Calculated properties

formula & space group & theory & result \\
\hline
I7 K1 Tb2 & C2/m & r²SCAN+rVV10 & density 4.58 g/cm³; energy above competing phases 76 meV/atom \\
Cd2 Se4 Sn1 & I$\bar{4}$ & r²SCAN+rVV10 & density 5.55 g/cm³; energy above competing phases 13 meV/atom; cohesive energy 3.01 eV/atom \\